Calculated properties

Compound  Space group  Theory  net spin moment [Bohr magnetons per atom]
LaOsGe3  I4mm  PBEsol  0.00
ZnHf6N3  P21/m  r²SCAN  0.00
iridarsenite (iridium diarsenide)  -  HSE06  0.00
Rh2HfSn  I4/mmm  r²SCAN  0.00
Ir$_3$Si$_4$  No. 62  r²SCAN  0.00
CuInSiSe$_4$  No. 82  r2SCAN+rVV10  0.00
CsCu$_3$O$_2$  No. 164  HSE06  0.00
TlNiS  No. 14  r²SCAN  0.00
Sc$_2$Mg$_2$Co  No. 139  r²SCAN  0.00
BiAlTeO6  P-31c  HSE06  0.00
Na$_2$MgSn  No. 194  optB86b-vdW  0.00
Sr$_4$Au$_7$Sn$_9$  No. 115  r²SCAN  0.00